Relaxed structures from a DFT study of Na on Al's site at the threading mixed (a+c) dislocation in AlN (P63mc)

They can include metastable forms and reference structures, such as a clean host or a free molecule. Learned potentials proposed many of the starting structures, and made any amorphous part.

The defect in the dipole's cell (Al335N336Na), relaxed in r2SCAN:
672
Lattice="18.421 -18.8895 1.8583 18.7425 18.8895 -2.6399 0 0 9.9566" pbc="T T T"
N 13.517 11.841 -1.657
N 22.897 11.658 -1.538
Al 27.485 7.241 -1.417
N 19.835 11.699 -1.403
N 16.705 11.751 -1.431
Al 25.937 9.858 -1.272
N 21.572 14.376 -1.257
N 18.497 14.419 -1.194
N 15.35 14.513 -1.231
Al 26.066 4.585 -1.063
Al 24.433 7.212 -1.088
Al 13.49 9.957 -1.136
Al 15.11 7.21 -0.989
Al 22.875 9.874 -0.996
Al 24.464 12.522 -1.013
Al 23.033 4.524 -0.857
Al 18.259 7.217 -0.878
Al 21.366 7.204 -0.912
Al 16.654 9.925 -0.917
Al 19.788 9.896 -0.877
Al 15.14 12.662 -0.866
N 20.403 17.099 -0.943
N 17.324 17.16 -0.909
Al 27.891 2.039 -0.805
Al 16.835 4.518 -0.798
Al 19.957 4.521 -0.777
Al 18.305 12.599 -0.756
Al 21.411 12.57 -0.804
Al 31.41 1.272 -0.68
Al 24.837 1.86 -0.707
Al 34.51 1.009 -0.615
Al 18.679 1.821 -0.59
Al 21.764 1.821 -0.625
Al 26.625 -0.767 -0.456
Al 17 15.339 -0.526
Al 20.091 15.285 -0.54
N 31.878 4.689 -0.305
Al 28.454 -3.328 -0.198
Al 18.921 18.014 -0.235
Al 9.445 0.45 -0.065
Al 33.418 3.719 -0.088
N 7.097 4.407 -0.008
Al 6.558 0.776 0.066
Al 3.503 0.867 0.081
Al 13.179 -3.681 0.231
N 28.982 4.649 0.317
N 8.834 7.085 0.306
Al 5.432 3.533 0.398
N 10.38 4.263 0.488
N 27.437 7.254 0.463
N 10.403 9.889 0.458
Al 30.29 -6.156 0.629
N 8.722 -4.667 0.634
N 30.034 -4.086 0.58
Al 8.624 3.428 0.609
N 25.897 9.884 0.613
Al 11.767 -6.371 0.706
Al 30.556 3.893 0.723
Al 7.193 6.198 0.705
N 11.968 7.109 0.663
N 7.174 -7.275 0.792
N 26.053 4.561 0.818
N 24.413 7.213 0.799
N 13.527 9.932 0.781
Al 29.016 6.408 0.879
N 15.13 7.191 0.924
N 22.851 9.89 0.896
N 24.414 12.561 0.874
Al 10.256 -9.018 0.972
Al 10.275 -3.871 0.997
N 32.679 -1.529 0.978
N 13.681 4.41 0.968
N 23.045 4.508 1.035
N 18.271 7.211 1.026
N 21.366 7.202 0.984
Al 27.471 9.01 1.036
N 16.667 9.928 0.992
N 19.781 9.906 1.022
N 15.164 12.675 1.041
N 27.943 1.958 1.081
N 16.857 4.496 1.109
N 19.975 4.507 1.123
Al 10.365 6.117 1.051
N 18.292 12.621 1.147
N 21.377 12.598 1.092
Al 8.746 -6.414 1.203
N 5.829 -4.577 1.176
Al 32.348 -3.323 1.243
N 31.435 1.41 1.22
N 24.874 1.821 1.192
Al 11.94 8.963 1.212
N 29.595 -0.511 1.29
N 34.512 1.053 1.292
N 12.503 1.611 1.33
N 15.608 1.763 1.31
N 18.703 1.802 1.312
N 21.792 1.801 1.276
Al 25.981 6.348 1.297
N 26.687 -0.85 1.437
Al 27.623 3.748 1.37
Al 13.559 6.256 1.427
Al 24.409 8.986 1.37
Al 13.538 11.749 1.412
N 20.035 15.323 1.358
N 16.94 15.362 1.374
N 7.8 -1.971 1.505
N 20.525 -0.908 1.509
N 23.613 -0.905 1.473
Al 12.162 3.439 1.543
Al 22.928 6.306 1.537
Al 15.079 9.018 1.482
N 4.734 -1.837 1.621
N 11.324 -1.332 1.634
N 14.355 -0.994 1.631
N 17.44 -0.917 1.558
Al 24.615 3.632 1.619
Al 16.716 6.315 1.604
Al 19.839 6.312 1.635
Al 18.223 9.014 1.599
Al 21.334 8.99 1.561
Al 16.698 11.725 1.643
Al 22.914 11.652 1.551
N 22.325 -14.391 1.719
N 19.212 -14.336 1.735
Al 7.389 -3.751 1.735
N 19.241 -3.613 1.737
N 22.343 -3.619 1.701
N 25.498 -3.602 1.734
Al 34.3 -0.771 1.666
Al 15.323 3.583 1.717
Al 21.549 3.611 1.737
Al 19.834 11.685 1.676
N 18.867 18.053 1.662
N 28.882 -3.566 1.791
Al 31.341 -0.475 1.76
N 9.417 0.481 1.797
Al 26.482 0.997 1.834
Al 18.451 3.614 1.769
N 33.389 3.798 1.783
Al 21.557 14.355 1.825
Al 15.307 14.454 1.79
N 16.157 -14.263 1.889
N 20.932 -11.688 1.872
N 24.077 -11.744 1.93
N 22.545 -9.024 1.924
N 20.936 -6.318 1.857
N 24.062 -6.328 1.882
N 16.173 -3.633 1.856
Al 23.375 0.915 1.904
Al 29.588 1.41 1.888
Al 18.47 14.391 1.872
Al 18.851 -17.974 1.972
N 17.836 -11.642 1.972
N 19.428 -8.991 1.951
N 25.688 -9.042 2.045
N 17.841 -6.307 1.951
N 27.218 -6.304 2.04
Al 4.404 -3.646 1.998
N 6.565 0.815 1.955
Al 14.129 0.835 2.008
N 3.518 0.894 1.979
Al 17.198 0.899 1.982
Al 20.283 0.907 1.955
Al 33.047 2.019 2.042
N 16.342 -8.977 2.126
N 13.154 -3.758 2.098
Al 25.203 -1.769 2.139
Al 28.351 -1.601 2.072
Al 20.375 17.073 2.132
Al 20.735 -15.297 2.225
N 14.77 -11.602 2.244
N 14.778 -6.34 2.179
Al 19.018 -1.801 2.192
Al 22.103 -1.8 2.151
Al 11.177 0.522 2.18
Al 17.298 17.123 2.164
Al 17.669 -15.249 2.306
Al 15.948 -1.823 2.275
Al 9.492 -1.49 2.339
Al 6.351 -1.02 2.291
N 5.452 3.567 2.304
Al 22.472 -12.621 2.427
N 13.267 -8.97 2.444
Al 17.739 -4.505 2.441
Al 20.81 -4.507 2.354
Al 23.93 -4.505 2.357
Al 27.104 -4.493 2.45
Al 12.903 -1.968 2.394
Al 3.253 -0.926 2.357
Al 19.374 -12.579 2.454
Al 20.98 -9.904 2.506
Al 24.099 -9.939 2.549
Al 19.402 -7.199 2.513
Al 22.501 -7.215 2.475
N 30.416 -6.201 2.523
N 8.637 3.433 2.499
N 30.413 3.711 2.493
Al 16.32 -12.53 2.642
Al 17.9 -9.876 2.615
Al 25.637 -7.215 2.574
N 11.716 -6.341 2.584
Al 14.719 -4.55 2.648
N 7.217 6.213 2.613
N 11.726 -11.593 2.662
Al 27.241 -9.966 2.75
Al 16.344 -7.2 2.686
Al 8.196 1.59 2.658
Al 5.115 1.739 2.669
Al 2.036 1.801 2.678
N 10.147 -3.658 2.769
Al 31.959 4.614 2.808
N 28.958 6.366 2.759
N 8.839 8.907 2.805
Al 14.841 -9.85 2.876
N 10.205 -8.994 2.853
Al 28.796 -7.169 2.885
N 27.425 8.984 2.919
Al 13.298 -12.473 3.036
Al 13.297 -7.206 3.006
N 10.419 6.117 2.973
N 8.69 -6.361 3.082
Al 11.706 -4.552 3.1
N 32.214 -3.436 3.091
Al 7.098 4.367 3.055
N 11.976 8.954 3.13
Al 30.546 -4.406 3.172
N 27.525 3.67 3.237
N 25.93 6.314 3.183
Al 11.789 -9.85 3.261
N 13.589 6.24 3.337
N 24.373 8.969 3.258
N 13.57 11.782 3.304
Al 10.264 -7.247 3.448
N 12.146 3.447 3.437
Al 29.088 4.623 3.435
N 22.889 6.282 3.431
Al 8.801 7.071 3.368
N 15.1 9.018 3.391
N 22.898 11.657 3.44
N 24.551 3.592 3.509
N 16.714 6.301 3.509
N 19.817 6.296 3.534
N 18.222 9.016 3.502
N 21.316 8.984 3.456
Al 10.363 9.878 3.537
N 7.287 -3.665 3.6
N 34.237 -0.766 3.553
N 31.308 -0.542 3.63
N 15.303 3.561 3.624
N 21.502 3.58 3.636
Al 10.423 4.292 3.573
Al 27.485 7.239 3.561
N 19.838 11.699 3.575
N 16.712 11.754 3.552
N 26.425 0.947 3.73
N 18.419 3.588 3.673
Al 11.951 7.122 3.727
Al 25.938 9.857 3.706
N 21.575 14.376 3.719
N 15.358 14.53 3.716
Al 8.841 -4.625 3.752
N 23.322 0.877 3.804
N 29.527 1.297 3.77
N 18.505 14.419 3.775
N 18.862 -17.946 3.874
Al 7.222 -7.258 3.89
N 4.334 -3.599 3.888
N 28.248 -1.737 3.945
N 14.102 0.799 3.903
N 17.161 0.864 3.881
N 20.237 0.872 3.856
N 33.022 2.049 3.92
Al 26.066 4.581 3.915
Al 24.434 7.21 3.89
Al 13.503 9.945 3.868
N 22.054 -1.835 4.05
N 25.146 -1.809 4.032
Al 32.637 -1.67 4.039
Al 13.658 4.453 4.03
Al 15.114 7.205 3.992
Al 22.876 9.873 3.982
Al 24.465 12.522 3.965
N 20.402 17.1 4.034
N 20.748 -15.271 4.127
N 18.972 -1.836 4.09
N 11.157 0.552 4.055
Al 23.034 4.521 4.12
Al 18.26 7.217 4.1
Al 21.367 7.203 4.066
Al 16.655 9.924 4.063
Al 19.789 9.895 4.101
Al 15.138 12.662 4.117
N 17.322 17.164 4.07
N 17.67 -15.219 4.201
N 15.905 -1.863 4.171
N 9.434 -1.385 4.241
N 6.291 -0.965 4.193
Al 27.889 2.023 4.176
Al 16.836 4.517 4.18
Al 19.957 4.52 4.201
Al 18.311 12.599 4.224
Al 21.413 12.57 4.174
N 19.37 -12.561 4.35
N 22.481 -12.6 4.329
Al 5.842 -4.599 4.274
N 17.691 -4.535 4.334
N 20.768 -4.533 4.252
N 23.883 -4.532 4.254
N 27.046 -4.479 4.331
N 12.882 -2.024 4.272
N 3.195 -0.879 4.257
Al 31.396 1.239 4.308
Al 24.84 1.851 4.267
N 20.971 -9.899 4.405
N 19.373 -7.21 4.408
N 22.484 -7.227 4.377
Al 29.572 -0.531 4.405
Al 34.491 0.989 4.355
Al 12.504 1.678 4.401
Al 15.591 1.794 4.385
Al 18.679 1.82 4.388
Al 21.764 1.819 4.353
Al 20.098 15.285 4.438
N 16.301 -12.507 4.528
N 17.875 -9.871 4.506
N 24.105 -9.936 4.455
N 25.636 -7.226 4.484
N 14.655 -4.587 4.531
Al 26.644 -0.813 4.504
N 8.145 1.653 4.548
Al 17.03 15.339 4.46
Al 17.382 -17.027 4.596
N 16.298 -7.215 4.574
Al 7.746 -2.045 4.605
Al 17.42 -0.893 4.635
Al 20.498 -0.889 4.586
Al 23.576 -0.881 4.554
N 1.988 1.843 4.577
N 5.072 1.786 4.568
Al 4.703 -1.869 4.699
Al 11.294 -1.212 4.729
Al 14.34 -0.951 4.707
N 31.874 4.684 4.671
Al 18.925 18.016 4.745
Al 19.248 -14.369 4.818
Al 22.345 -14.421 4.793
N 14.799 -9.858 4.762
N 28.79 -7.201 4.776
Al 19.222 -3.596 4.816
Al 22.304 -3.603 4.773
Al 25.415 -3.58 4.796
N 13.25 -12.495 4.913
N 13.238 -7.234 4.89
Al 20.924 -6.307 4.935
Al 16.17 -3.607 4.941
Al 9.444 0.45 4.913
Al 33.413 3.709 4.886
Al 16.215 -14.302 4.984
Al 24.071 -11.757 5
Al 20.945 -11.701 4.95
Al 19.438 -8.99 5.033
Al 22.538 -9.023 4.998
Al 17.845 -6.295 5.035
Al 24.033 -6.315 4.957
N 11.621 -4.632 4.968
N 30.187 -4.401 4.951
Al 28.541 -3.499 5.013
Al 6.556 0.775 5.044
N 7.094 4.404 4.97
Al 17.871 -11.656 5.059
N 11.741 -9.874 5.142
Al 25.667 -9.043 5.112
Al 27.175 -6.274 5.126
Al 3.499 0.866 5.059
Al 16.369 -8.976 5.215
Al 13.179 -3.681 5.21
Al 14.824 -11.625 5.338
N 10.206 -7.278 5.327
Al 14.799 -6.32 5.274
N 28.982 4.65 5.295
N 8.827 7.076 5.285
Al 5.43 3.532 5.376
N 27.437 7.255 5.44
N 10.375 9.861 5.448
Al 13.311 -8.982 5.539
N 10.38 4.261 5.466
Al 30.323 -6.193 5.575
N 8.723 -4.667 5.612
Al 8.623 3.427 5.587
N 11.968 7.105 5.643
N 25.898 9.884 5.591
Al 11.767 -6.371 5.684
Al 30.556 3.891 5.705
Al 7.189 6.194 5.683
Al 11.786 -11.621 5.761
N 7.175 -7.275 5.77
N 26.05 4.566 5.795
N 24.412 7.215 5.777
N 13.542 9.916 5.781
N 32.67 -1.531 5.944
N 13.681 4.409 5.947
Al 29.017 6.409 5.857
N 15.134 7.186 5.905
N 22.852 9.89 5.874
N 24.415 12.561 5.852
Al 10.256 -9.019 5.951
Al 10.275 -3.871 5.975
N 23.039 4.514 6.012
Al 10.364 6.117 6.028
N 18.271 7.211 6.004
N 21.365 7.203 5.962
Al 27.472 9.011 6.014
N 16.67 9.928 5.969
N 19.783 9.905 6
N 15.16 12.693 6.025
N 27.931 1.967 6.059
N 16.857 4.495 6.088
N 19.973 4.508 6.102
N 18.296 12.622 6.127
N 21.379 12.597 6.071
Al 8.747 -6.415 6.181
N 5.83 -4.577 6.153
N 31.42 1.396 6.201
N 24.852 1.841 6.165
Al 11.938 8.968 6.183
N 29.544 -0.528 6.28
N 34.508 1.06 6.259
N 12.503 1.611 6.309
N 15.607 1.763 6.289
N 18.7 1.802 6.291
N 21.783 1.805 6.253
Al 27.621 3.756 6.345
Al 25.981 6.352 6.275
Al 24.409 8.987 6.348
N 20.052 15.323 6.336
Al 32.525 -3.29 6.419
N 26.606 -0.781 6.393
Al 13.559 6.257 6.404
Al 13.481 11.788 6.361
N 16.994 15.366 6.359
N 17.332 -16.993 6.491
N 7.8 -1.97 6.483
N 17.434 -0.917 6.536
N 20.512 -0.906 6.487
N 23.58 -0.895 6.451
Al 12.16 3.439 6.521
Al 22.926 6.309 6.515
Al 15.082 9.017 6.46
Al 21.334 8.99 6.539
Al 22.915 11.651 6.53
N 4.734 -1.837 6.599
N 11.322 -1.332 6.612
N 14.352 -0.994 6.609
Al 34.303 -0.757 6.647
Al 24.608 3.644 6.596
Al 16.717 6.314 6.582
Al 19.839 6.313 6.613
Al 18.223 9.015 6.577
Al 16.691 11.73 6.613
N 18.884 18.059 6.641
N 22.323 -14.393 6.697
N 19.208 -14.339 6.713
Al 7.39 -3.751 6.713
N 19.227 -3.613 6.715
N 22.301 -3.619 6.677
N 25.362 -3.598 6.696
Al 31.307 -0.495 6.74
Al 15.322 3.583 6.695
Al 18.45 3.615 6.748
Al 21.546 3.613 6.715
Al 19.835 11.684 6.654
N 20.926 -6.32 6.837
N 16.168 -3.633 6.834
N 28.291 -3.337 6.798
N 9.416 0.482 6.776
Al 26.45 1.026 6.802
N 33.387 3.796 6.756
Al 21.566 14.353 6.805
Al 15.357 14.473 6.82
Al 18.843 -17.977 6.95
N 16.154 -14.268 6.868
N 20.929 -11.691 6.85
N 24.075 -11.746 6.909
N 19.425 -8.994 6.93
N 22.539 -9.029 6.901
N 17.837 -6.308 6.93
N 24.039 -6.332 6.864
N 6.564 0.815 6.933
Al 20.277 0.907 6.933
Al 23.363 0.922 6.88
Al 29.568 1.39 6.853
Al 18.495 14.388 6.859
N 17.834 -11.645 6.95
N 25.68 -9.044 7.023
N 27.18 -6.271 7.035
Al 4.407 -3.646 6.975
Al 14.128 0.835 6.986
N 3.517 0.895 6.957
Al 17.195 0.899 6.96
Al 33.041 2.016 7.017
N 16.341 -8.978 7.104
N 13.152 -3.758 7.076
Al 22.084 -1.801 7.127
Al 25.166 -1.763 7.096
Al 28.199 -1.571 7.057
Al 17.318 17.132 7.141
Al 20.385 17.073 7.112
Al 20.732 -15.298 7.203
N 14.769 -11.604 7.222
N 14.777 -6.34 7.158
Al 19.009 -1.802 7.17
Al 11.176 0.522 7.159
Al 17.664 -15.255 7.284
Al 20.788 -4.51 7.333
Al 23.871 -4.508 7.332
Al 15.945 -1.823 7.254
Al 9.492 -1.49 7.317
Al 6.351 -1.02 7.269
Al 3.254 -0.925 7.336
N 5.452 3.568 7.283
Al 19.372 -12.582 7.432
Al 22.47 -12.623 7.405
N 13.267 -8.971 7.422
N 30.389 -6.369 7.425
Al 17.731 -4.506 7.42
Al 26.982 -4.413 7.407
Al 12.902 -1.968 7.372
Al 20.976 -9.908 7.484
Al 24.094 -9.94 7.526
Al 19.397 -7.202 7.492
Al 22.49 -7.222 7.453
Al 25.627 -7.21 7.544
N 8.636 3.434 7.477
N 30.421 3.726 7.474
Al 16.318 -12.533 7.62
N 11.727 -11.594 7.64
Al 17.897 -9.879 7.593
N 11.716 -6.341 7.563
Al 14.716 -4.551 7.627
Al 8.196 1.591 7.636
Al 5.115 1.74 7.647
N 7.218 6.216 7.593
Al 27.228 -9.975 7.731
Al 16.342 -7.202 7.664
Na 30.244 -4.134 7.75
N 10.147 -3.658 7.747
Al 2.035 1.802 7.657
N 28.958 6.371 7.737
N 10.206 -8.994 7.831
Al 28.799 -7.164 7.828
Al 31.965 4.62 7.787
Al 14.84 -9.852 7.854
N 27.424 8.985 7.898
Al 13.298 -12.477 8.013
Al 13.296 -7.207 7.985
Al 7.099 4.369 8.034
N 10.418 6.121 7.951
N 8.69 -6.361 8.059
Al 11.705 -4.553 8.079
N 11.969 8.962 8.103
Al 11.789 -9.851 8.24
N 32.409 -3.289 8.229
N 27.525 3.681 8.212
N 25.929 6.317 8.162
N 24.372 8.97 8.237
N 13.586 6.245 8.315
Al 8.802 7.077 8.347
Al 10.265 -7.247 8.426
N 12.145 3.448 8.414
Al 29.09 4.628 8.411
N 22.888 6.284 8.41
N 15.093 9.031 8.371
N 21.315 8.985 8.435
N 34.283 -0.716 8.533
N 24.55 3.599 8.489
N 16.711 6.304 8.488
N 19.816 6.297 8.513
N 18.221 9.016 8.481
Al 10.366 9.897 8.501
N 7.289 -3.665 8.578
N 31.33 -0.504 8.607
N 15.302 3.563 8.602
N 21.502 3.582 8.615
Al 10.423 4.295 8.551
Al 8.842 -4.625 8.73
N 26.42 0.972 8.711
N 29.535 1.333 8.742
N 18.418 3.59 8.652
Al 11.948 7.127 8.701
N 20.237 0.874 8.835
N 23.322 0.883 8.784
N 18.86 -17.944 8.851
Al 7.223 -7.258 8.868
N 4.34 -3.599 8.866
N 14.102 0.8 8.882
N 17.162 0.865 8.86
N 33.039 2.067 8.899
N 22.055 -1.834 9.03
N 25.153 -1.795 9.01
N 28.234 -1.612 8.981
Al 32.695 -1.602 9.026
N 11.157 0.552 9.033
Al 13.657 4.455 9.007
N 20.748 -15.27 9.105
N 15.905 -1.863 9.15
N 18.972 -1.835 9.069
N 17.67 -15.218 9.178
N 20.768 -4.532 9.234
N 23.883 -4.526 9.245
N 9.435 -1.385 9.22
N 6.294 -0.965 9.171
N 3.202 -0.878 9.235
N 19.37 -12.56 9.328
N 22.481 -12.599 9.308
Al 5.845 -4.599 9.252
N 17.691 -4.534 9.314
N 12.883 -2.023 9.25
N 20.971 -9.898 9.384
N 24.105 -9.933 9.434
N 19.372 -7.21 9.387
N 22.484 -7.226 9.357
N 27.037 -4.447 9.353
Al 29.599 -0.469 9.38
Al 12.504 1.679 9.379
Al 15.591 1.795 9.363
N 16.301 -12.507 9.506
N 17.875 -9.871 9.485
N 25.637 -7.219 9.46
N 14.655 -4.587 9.51
Al 23.576 -0.876 9.528
N 8.146 1.654 9.527
N 5.075 1.787 9.546
Al 17.38 -17.025 9.573
N 27.258 -9.971 9.649
N 16.299 -7.215 9.553
Al 7.748 -2.045 9.584
Al 17.421 -0.893 9.614
Al 20.498 -0.888 9.565
N 1.994 1.845 9.555
N 14.8 -9.857 9.74
Al 4.708 -1.869 9.677
Al 11.295 -1.211 9.709
Al 14.34 -0.951 9.686
Al 19.248 -14.369 9.796
Al 22.345 -14.42 9.772
N 28.807 -7.148 9.766
Al 19.221 -3.595 9.796
Al 22.302 -3.6 9.755
Al 25.4 -3.56 9.781
N 13.253 -12.491 9.891
Al 20.945 -11.701 9.929
N 13.238 -7.233 9.868
Al 20.923 -6.307 9.914
Al 24.033 -6.315 9.934
N 11.62 -4.632 9.947
Al 16.17 -3.606 9.92
Al 16.214 -14.303 9.96
Al 24.071 -11.755 9.978
Al 17.871 -11.656 10.037
Al 19.438 -8.99 10.012
Al 22.537 -9.023 9.977
Al 17.845 -6.295 10.014
N 11.741 -9.873 10.121
Al 25.664 -9.038 10.091
Al 27.169 -6.268 10.086
Al 16.369 -8.975 10.193
Al 14.825 -11.623 10.316
N 10.206 -7.278 10.305
Al 14.799 -6.319 10.252
Al 13.311 -8.981 10.517
Al 11.787 -11.619 10.739
N 17.345 -16.98 11.471
